Relaxed structures from a DFT study of Tl on Si's site at the 90° Shockley partial in Si (Fd-3m)

They can include metastable forms and reference structures, such as a clean host or a free molecule. Learned potentials proposed many of the starting structures, and made any amorphous part.

The defect in the dipole's cell (Si575Tl, charge -1), relaxed in r2SCAN:
576
Lattice="18.8602 -18.9094 0.0129 21.0645 18.9094 -0.0214 0 0 15.3992" pbc="T T T"
Si 19.647 -16.149 0.017
Si 21.834 -15.348 0.019
Si 15.068 -12.998 0.018
Si 21.739 -12.991 0.014
Si 17.289 -12.203 0.017
Si 23.923 -12.161 0.013
Si 17.263 -9.836 0.013
Si 23.899 -9.82 0.009
Si 19.488 -9.052 0.011
Si 19.518 -6.691 0.011
Si 26.128 -6.699 0.001
Si 8.258 -5.879 0.009
Si 15.07 -5.892 0.005
Si 21.745 -5.903 0.008
Si 28.34 -5.93 0.024
Si 28.387 -3.585 0.034
Si 15.167 -3.527 0.004
Si 21.848 -3.544 0.008
Si 3.681 -2.757 0.019
Si 17.441 -2.754 0.005
Si 24.081 -2.756 0
Si 17.736 -0.405 0.013
Si 1.085 0.396 0.028
Si 19.974 0.398 -0.005
Si 20.255 2.747 0.006
Si 7.343 2.792 0.002
Si 13.744 2.896 0.018
Si 29.281 3.42 0.036
Si 22.503 3.541 0.006
Si 15.953 3.606 0.008
Si 29.366 5.825 0.026
Si 16.016 5.941 0.011
Si 22.617 5.9 0.004
Si 18.226 6.71 0.004
Si 24.862 6.675 0.007
Si 31.604 6.69 -0.01
Si 24.894 9.043 0.003
Si 11.644 9.064 -0.008
Si 18.249 9.056 0.006
Si 13.85 9.828 0.027
Si 20.458 9.846 -0.001
Si 27.13 9.827 0.014
Si 20.424 12.2 -0.005
Si 27.103 12.204 0.001
Si 16.021 12.944 -0.009
Si 22.632 12.993 -0.005
Si 22.538 15.352 -0.008
Si 18.115 16.117 -0.014
Si 3.35 -0.398 0.08
Si 7.631 0.43 0.071
Si 13.827 12.16 0.061
Si 30.601 -2.843 0.162
Si 13.348 0.614 0.263
Si 31.141 -0.597 0.678
Si 11.135 0.618 1.255
Si 33.36 -0.576 1.661
Si 11.719 -3.423 1.806
Si 10.58 2.869 1.76
Si 16.323 -16.152 1.939
Si 18.524 -15.351 1.944
Si 18.42 -12.993 1.938
Si 25.026 -12.958 1.923
Si 13.899 -12.215 1.937
Si 20.627 -12.201 1.937
Si 13.913 -9.837 1.929
Si 20.595 -9.845 1.933
Si 27.188 -9.817 1.908
Si 29.406 -9.093 1.927
Si 9.431 -9.035 1.943
Si 16.144 -9.041 1.939
Si 22.801 -9.047 1.935
Si 29.403 -6.773 1.935
Si 16.175 -6.671 1.941
Si 22.827 -6.699 1.933
Si 9.432 -6.633 1.93
Si 18.419 -5.898 1.938
Si 25.04 -5.922 1.926
Si 11.686 -5.822 1.869
Si 25.121 -3.575 1.928
Si 4.834 -3.535 1.948
Si 18.52 -3.537 1.941
Si 33.752 -2.875 1.93
Si 14.056 -2.699 1.909
Si 20.769 -2.749 1.931
Si 27.564 -0.468 1.884
Si 21.043 -0.398 1.914
Si 23.313 0.389 1.865
Si 37.708 0.394 1.912
Si 23.614 2.739 1.92
Si 4.081 2.762 1.934
Si 16.965 2.756 1.938
Tl 32.675 3.342 1.914
Si 19.19 3.546 1.934
Si 25.906 3.486 1.917
Si 6.231 3.609 1.905
Si 12.713 3.732 1.922
Si 19.297 5.901 1.93
Si 25.988 5.864 1.922
Si 32.714 5.95 1.917
Si 12.736 6.039 1.932
Si 14.951 6.74 1.936
Si 21.522 6.695 1.929
Si 8.343 6.77 1.863
Si 28.268 9.028 1.938
Si 14.955 9.067 1.947
Si 21.557 9.055 1.927
Si 17.154 9.848 1.93
Si 23.782 9.843 1.926
Si 17.118 12.19 1.928
Si 23.756 12.209 1.924
Si 19.313 12.981 1.923
Si 25.98 13.008 1.926
Si 19.217 15.328 1.915
Si 21.399 16.142 1.915
Si 21.081 18.501 1.924
Si 31.595 -6.004 2.023
Si 27.331 -2.812 1.958
Si 7.056 -2.703 1.956
Si 14.528 -0.372 2.01
Si 4.481 0.414 2
Si 16.745 0.402 1.962
Si 30.193 2.579 2.036
Si 28.251 6.627 1.96
Si 31.581 -3.679 2.092
Si 6.793 -0.337 2.106
Si 29.736 0.293 2.315
Si 11.234 -0.34 3.462
Si 34.291 0.32 3.703
Si 9.471 3.686 3.695
Si 26.089 -9.071 3.84
Si 12.775 -9.026 3.846
Si 12.792 -6.628 3.826
Si 10.658 -2.646 3.754
Si 24.283 -0.408 3.829
Si 36.584 -0.436 3.792
Si 1.105 0.403 3.845
Si 26.497 0.364 3.782
Si 13.685 2.784 3.828
Si 22.517 3.538 3.847
Si 22.628 5.902 3.849
Si 9.452 6.01 3.764
Si 24.876 6.68 3.845
Si 24.912 9.057 3.846
Si 20.416 12.19 3.85
Si 27.146 12.252 3.847
Si 22.622 12.983 3.846
Si 22.52 15.34 3.841
Si 18.119 16.132 3.841
Si 19.654 -16.146 3.869
Si 21.838 -15.343 3.869
Si 15.06 -13.014 3.852
Si 21.735 -12.992 3.862
Si 17.284 -12.215 3.86
Si 23.926 -12.194 3.858
Si 23.89 -9.852 3.856
Si 10.535 -9.843 3.884
Si 17.263 -9.848 3.858
Si 19.487 -9.061 3.859
Si 19.52 -6.701 3.857
Si 26.091 -6.745 3.851
Si 28.306 -6.043 3.856
Si 15.054 -5.866 3.864
Si 21.743 -5.906 3.857
Si 8.321 -5.799 3.865
Si 28.326 -3.737 3.865
Si 21.844 -3.551 3.854
Si 34.819 -3.607 3.879
Si 15.127 -3.49 3.871
Si 8.309 -3.385 3.854
Si 3.656 -2.767 3.864
Si 24.069 -2.763 3.851
Si 17.42 -2.741 3.867
Si 3.336 -0.406 3.87
Si 17.721 -0.392 3.923
Si 13.43 0.427 3.901
Si 19.992 0.396 3.874
Si 20.267 2.748 3.856
Si 26.945 2.7 3.902
Si 34.081 2.655 3.949
Si 7.299 2.895 3.856
Si 36.248 3.525 3.863
Si 15.901 3.555 3.858
Si 29.36 5.818 3.911
Si 15.993 5.907 3.86
Si 18.208 6.688 3.853
Si 31.604 6.678 3.859
Si 11.643 6.776 3.853
Si 18.238 9.038 3.851
Si 11.639 9.095 3.86
Si 13.857 9.819 3.879
Si 20.447 9.835 3.853
Si 27.151 9.859 3.855
Si 13.842 12.141 3.911
Si 16.02 12.96 3.862
Si 30.461 -2.875 4.029
Si 29.264 3.412 3.994
Si 7.705 0.604 4.123
Si 29.895 -0.628 4.53
Si 9.908 0.61 5.124
Si 27.685 -0.621 5.526
Si 10.448 2.853 5.627
Si 11.709 -3.431 5.74
Si 33.416 -0.447 5.714
Si 37.709 0.396 5.706
Si 8.358 6.749 5.715
Si 21.11 18.508 5.745
Si 16.342 -16.149 5.797
Si 18.54 -15.355 5.806
Si 18.417 -12.997 5.789
Si 25.025 -12.943 5.796
Si 13.941 -12.21 5.78
Si 20.624 -12.206 5.789
Si 20.589 -9.851 5.786
Si 13.913 -9.832 5.768
Si 27.195 -9.829 5.761
Si 22.796 -9.06 5.781
Si 29.4 -9.066 5.795
Si 9.422 -9.023 5.8
Si 16.149 -9.049 5.781
Si 16.179 -6.682 5.778
Si 22.816 -6.714 5.783
Si 29.396 -6.745 5.804
Si 9.428 -6.63 5.794
Si 31.601 -6.006 5.846
Si 18.423 -5.906 5.781
Si 25.026 -5.945 5.777
Si 11.68 -5.827 5.764
Si 4.819 -3.552 5.78
Si 25.085 -3.611 5.78
Si 18.529 -3.548 5.781
Si 27.294 -2.902 5.771
Si 20.778 -2.753 5.781
Si 33.703 -2.805 5.789
Si 7.027 -2.706 5.771
Si 14.016 -2.693 5.819
Si 21.056 -0.403 5.794
Si 4.32 0.409 5.821
Si 16.586 0.408 5.846
Si 23.293 0.4 5.777
Si 4.085 2.773 5.782
Si 16.951 2.75 5.785
Si 23.577 2.751 5.791
Si 19.185 3.539 5.778
Si 25.841 3.525 5.797
Si 32.881 3.494 5.809
Si 6.24 3.631 5.8
Si 12.659 3.586 5.754
Si 12.704 5.931 5.763
Si 19.295 5.897 5.778
Si 25.97 5.892 5.782
Si 32.786 5.874 5.763
Si 14.916 6.697 5.785
Si 21.523 6.686 5.775
Si 28.231 6.661 5.805
Si 14.937 9.037 5.8
Si 21.557 9.046 5.775
Si 28.258 9.049 5.789
Si 17.145 9.817 5.776
Si 23.782 9.832 5.773
Si 17.121 12.158 5.772
Si 23.751 12.197 5.769
Si 19.308 12.982 5.774
Si 25.972 12.993 5.77
Si 19.22 15.337 5.769
Si 21.406 16.145 5.768
Si 31.576 -3.686 5.899
Si 6.528 -0.371 5.883
Si 14.264 -0.332 5.947
Si 30.641 2.677 5.875
Si 31.23 0.367 6.164
Si 9.815 -0.37 7.309
Si 26.773 0.33 7.541
Si 10.407 -2.678 7.597
Si 24.449 -0.411 7.642
Si 34.516 0.372 7.597
Si 9.47 3.679 7.586
Si 9.444 6.001 7.641
Si 19.665 -16.148 7.726
Si 21.847 -15.345 7.724
Si 15.072 -13 7.712
Si 21.743 -12.989 7.713
Si 17.294 -12.204 7.715
Si 23.926 -12.159 7.712
Si 10.547 -9.865 7.714
Si 17.262 -9.838 7.711
Si 23.901 -9.818 7.709
Si 12.784 -9.054 7.696
Si 19.487 -9.053 7.711
Si 26.108 -9.037 7.686
Si 12.812 -6.668 7.675
Si 19.518 -6.692 7.712
Si 26.128 -6.698 7.701
Si 8.255 -5.873 7.715
Si 15.068 -5.897 7.705
Si 21.746 -5.902 7.709
Si 28.341 -5.931 7.724
Si 28.385 -3.586 7.732
Si 34.809 -3.639 7.687
Si 8.182 -3.502 7.701
Si 15.165 -3.531 7.705
Si 21.851 -3.543 7.71
Si 3.681 -2.757 7.72
Si 17.439 -2.757 7.706
Si 24.085 -2.754 7.702
Si 17.734 -0.407 7.714
Si 36.727 -0.409 7.66
Si 1.091 0.397 7.731
Si 19.971 0.397 7.697
Si 20.248 2.747 7.711
Si 27.022 2.692 7.666
Si 34.013 2.708 7.732
Si 7.347 2.794 7.699
Si 13.742 2.896 7.716
Si 29.339 3.425 7.738
Si 22.495 3.542 7.714
Si 36.231 3.544 7.701
Si 15.95 3.607 7.707
Si 29.365 5.825 7.718
Si 16.015 5.942 7.71
Si 22.616 5.9 7.706
Si 31.614 6.64 7.69
Si 11.648 6.742 7.683
Si 18.225 6.71 7.703
Si 24.862 6.677 7.709
Si 24.892 9.044 7.705
Si 11.645 9.064 7.692
Si 18.248 9.056 7.704
Si 13.85 9.826 7.727
Si 20.457 9.846 7.699
Si 27.128 9.827 7.715
Si 20.424 12.201 7.698
Si 27.103 12.204 7.702
Si 16.023 12.937 7.691
Si 22.632 12.994 7.695
Si 22.538 15.352 7.693
Si 18.105 16.134 7.688
Si 3.354 -0.398 7.782
Si 7.633 0.431 7.77
Si 13.828 12.158 7.76
Si 30.599 -2.854 7.858
Si 13.347 0.614 7.963
Si 31.139 -0.608 8.356
Si 11.135 0.619 8.955
Si 33.344 -0.607 9.357
Si 11.718 -3.424 9.505
Si 10.58 2.87 9.46
Si 16.331 -16.144 9.639
Si 18.534 -15.346 9.643
Si 18.427 -12.989 9.638
Si 25.029 -12.956 9.623
Si 13.898 -12.259 9.636
Si 20.633 -12.197 9.636
Si 13.891 -9.865 9.629
Si 20.599 -9.841 9.633
Si 27.189 -9.817 9.608
Si 16.131 -9.065 9.639
Si 29.407 -9.094 9.627
Si 9.432 -9.042 9.642
Si 22.807 -9.041 9.635
Si 29.402 -6.774 9.634
Si 16.165 -6.688 9.641
Si 22.835 -6.691 9.633
Si 9.433 -6.635 9.63
Si 18.412 -5.908 9.638
Si 25.05 -5.908 9.626
Si 11.685 -5.823 9.569
Si 25.141 -3.556 9.629
Si 4.835 -3.534 9.648
Si 18.516 -3.544 9.641
Si 33.749 -2.897 9.628
Si 20.767 -2.752 9.631
Si 14.054 -2.701 9.608
Si 21.043 -0.401 9.614
Si 27.614 -0.427 9.586
Si 23.315 0.388 9.565
Si 37.711 0.403 9.612
Si 23.617 2.738 9.619
Si 4.095 2.764 9.633
Si 16.958 2.756 9.637
Si 32.737 3.384 9.629
Si 19.181 3.547 9.634
Si 25.915 3.486 9.616
Si 6.242 3.612 9.605
Si 12.712 3.732 9.622
Si 32.719 5.8 9.619
Si 19.295 5.902 9.63
Si 25.99 5.864 9.621
Si 12.736 6.039 9.632
Si 14.95 6.74 9.636
Si 21.52 6.696 9.629
Si 8.346 6.771 9.562
Si 28.268 9.025 9.637
Si 14.955 9.067 9.647
Si 21.555 9.055 9.627
Si 17.155 9.845 9.63
Si 23.78 9.845 9.626
Si 17.12 12.186 9.628
Si 23.755 12.21 9.623
Si 19.311 12.988 9.622
Si 25.979 13.009 9.626
Si 19.211 15.339 9.614
Si 21.397 16.143 9.615
Si 21.084 18.503 9.624
Si 31.594 -6.009 9.723
Si 27.358 -2.784 9.659
Si 7.055 -2.698 9.656
Si 14.526 -0.373 9.709
Si 4.487 0.416 9.699
Si 16.742 0.401 9.661
Si 30.384 2.647 9.732
Si 28.255 6.624 9.66
Si 31.574 -3.684 9.793
Si 6.796 -0.334 9.806
Si 29.813 0.337 10.024
Si 11.233 -0.339 11.162
Si 34.25 0.336 11.374
Si 9.473 3.686 11.396
Si 26.091 -9.067 11.539
Si 12.775 -9.033 11.546
Si 12.79 -6.632 11.524
Si 24.075 -2.759 11.549
Si 10.657 -2.645 11.453
Si 24.293 -0.405 11.524
Si 36.567 -0.415 11.483
Si 1.112 0.404 11.542
Si 26.512 0.369 11.477
Si 33.984 2.706 11.508
Si 13.683 2.784 11.528
Si 22.51 3.539 11.539
Si 36.217 3.527 11.534
Si 22.627 5.902 11.546
Si 9.453 6.01 11.465
Si 24.876 6.681 11.543
Si 24.91 9.058 11.544
Si 20.415 12.19 11.546
Si 27.146 12.252 11.545
Si 22.621 12.984 11.546
Si 22.521 15.34 11.539
Si 18.108 16.145 11.538
Si 19.672 -16.145 11.559
Si 21.851 -15.339 11.564
Si 15.066 -13.015 11.558
Si 21.739 -12.989 11.562
Si 17.29 -12.216 11.56
Si 23.93 -12.191 11.557
Si 10.545 -9.87 11.564
Si 17.262 -9.85 11.559
Si 23.893 -9.849 11.555
Si 19.487 -9.061 11.558
Si 19.52 -6.701 11.557
Si 26.095 -6.74 11.551
Si 28.309 -6.038 11.555
Si 15.052 -5.871 11.563
Si 21.745 -5.905 11.556
Si 8.319 -5.793 11.558
Si 28.332 -3.731 11.565
Si 34.819 -3.617 11.576
Si 15.125 -3.493 11.569
Si 21.848 -3.55 11.552
Si 8.308 -3.381 11.55
Si 3.656 -2.767 11.563
Si 17.418 -2.743 11.566
Si 3.342 -0.406 11.567
Si 17.718 -0.394 11.621
Si 13.429 0.427 11.601
Si 19.989 0.395 11.571
Si 20.262 2.747 11.551
Si 26.985 2.698 11.579
Si 7.302 2.896 11.558
Si 15.898 3.555 11.559
Si 29.359 5.817 11.618
Si 15.992 5.907 11.56
Si 31.613 6.631 11.56
Si 18.207 6.688 11.554
Si 11.644 6.775 11.553
Si 18.238 9.038 11.552
Si 11.64 9.094 11.56
Si 13.857 9.818 11.579
Si 20.446 9.835 11.551
Si 27.15 9.858 11.553
Si 13.841 12.14 11.612
Si 16.022 12.952 11.561
Si 30.465 -2.867 11.73
Si 29.33 3.417 11.689
Si 7.707 0.606 11.824
Si 29.911 -0.614 12.239
Si 9.909 0.61 12.825
Si 27.691 -0.615 13.225
Si 10.448 2.853 13.329
Si 11.709 -3.431 13.437
Si 33.414 -0.455 13.401
Si 37.71 0.395 13.4
Si 8.358 6.749 13.415
Si 21.111 18.508 13.437
Si 16.344 -16.149 13.472
Si 18.54 -15.354 13.476
Si 18.417 -12.996 13.489
Si 25.025 -12.943 13.496
Si 13.942 -12.208 13.484
Si 20.625 -12.205 13.488
Si 20.59 -9.85 13.486
Si 13.914 -9.831 13.471
Si 27.195 -9.828 13.46
Si 22.797 -9.059 13.48
Si 29.399 -9.065 13.495
Si 9.421 -9.022 13.477
Si 16.149 -9.049 13.481
Si 16.179 -6.681 13.478
Si 22.817 -6.713 13.482
Si 29.396 -6.745 13.503
Si 9.427 -6.629 13.476
Si 31.599 -6.003 13.546
Si 18.423 -5.906 13.48
Si 25.028 -5.943 13.476
Si 11.679 -5.827 13.461
Si 4.819 -3.552 13.479
Si 25.089 -3.608 13.479
Si 18.529 -3.547 13.479
Si 27.299 -2.897 13.471
Si 20.778 -2.752 13.478
Si 33.701 -2.81 13.478
Si 7.027 -2.706 13.47
Si 14.016 -2.693 13.517
Si 21.057 -0.403 13.488
Si 4.321 0.409 13.521
Si 16.586 0.408 13.545
Si 23.293 0.4 13.469
Si 4.085 2.774 13.482
Si 16.951 2.75 13.485
Si 23.579 2.751 13.472
Si 19.185 3.539 13.476
Si 25.845 3.525 13.467
Si 32.885 3.497 13.459
Si 6.24 3.632 13.501
Si 12.659 3.586 13.456
Si 12.704 5.931 13.463
Si 19.295 5.897 13.477
Si 25.971 5.891 13.478
Si 32.787 5.877 13.483
Si 14.916 6.698 13.486
Si 21.523 6.686 13.473
Si 28.231 6.66 13.514
Si 14.937 9.037 13.501
Si 21.557 9.046 13.473
Si 28.258 9.049 13.485
Si 17.145 9.817 13.478
Si 23.782 9.831 13.472
Si 17.121 12.158 13.474
Si 23.752 12.197 13.467
Si 19.309 12.981 13.468
Si 25.973 12.993 13.469
Si 19.22 15.336 13.46
Si 21.406 16.144 13.464
Si 31.574 -3.683 13.602
Si 6.528 -0.371 13.582
Si 14.264 -0.332 13.646
Si 30.647 2.681 13.604
Si 31.237 0.37 13.886
Si 9.815 -0.371 15.009
Si 26.759 0.328 15.237
Si 10.408 -2.679 15.296
Si 24.441 -0.413 15.337
Si 34.55 0.336 15.262
Si 26.988 2.695 15.345
Si 34.115 2.653 15.29
Si 9.467 3.678 15.288
Si 9.443 6 15.342
Si 10.536 -9.835 15.394
Si 12.784 -9.046 15.396
Si 26.107 -9.038 15.385
Si 12.814 -6.663 15.372
Si 34.808 -3.63 15.387
Si 8.184 -3.507 15.397
Si 36.747 -0.437 15.352
Si 36.266 3.543 15.372
Si 11.647 6.742 15.383
